At the r2SCAN level, Al2Ba4NaB8O18Br3 (No. 102) shows a conduction-band effective mass of 0.57 m_e.
According to r2SCAN, AuPdF6 (No. 2) has a conduction-band effective mass of 3.80 m_e.
According to r2SCAN, CsTl(HF2)2 (I422) has a conduction-band effective mass of 1.40 m_e.
According to r²SCAN+U, ordered Ba4.5Ca1.5La2Fe4O15 (No. 1) has a conduction-band effective mass of 18.00 m_e.
At the r2SCAN level, Tm3CuO6 (P-1) shows a conduction-band effective mass of 2.10 m_e.
At the r²SCAN+U level, hexagonal potassium hexafluorochromate(IV) shows a conduction-band effective mass of 28.00 m_e.
According to r2SCAN, Mg3Si6P8 (No. 212) has a conduction-band effective mass of 2.10 m_e.
According to r²SCAN+rVV10, Sn3CaBr8 (No. 166) has a conduction-band effective mass of 0.61 m_e.
At the r2SCAN level, TiTlRbO3 (No. 63) shows a conduction-band effective mass of 2.10 m_e.
At the r2SCAN level, Al2AsS4 (No. 126) shows a conduction-band effective mass of 2.80 m_e.
According to r2SCAN, ordered Sr0.25Ca0.75CO3 (No. 155) has a conduction-band effective mass of 1.50 m_e.
According to r2SCAN, TiTaP3O12 (No. 161) has a conduction-band effective mass of 7.80 m_e.
At the r²SCAN+rVV10 level, C12H9AuCl3N3 (P-1) shows a conduction-band effective mass of 1.30 m_e.
According to r²SCAN+rVV10, Nd2(C3H2O6)3·6H2O (No. 155) has a conduction-band effective mass of 49.00 m_e.
According to r2SCAN, CrAcO4Br (No. 12) has a conduction-band effective mass of 12.00 m_e.
According to r²SCAN+U, scheelite-type yttrium chromate(V) has a conduction-band effective mass of 2.20 m_e.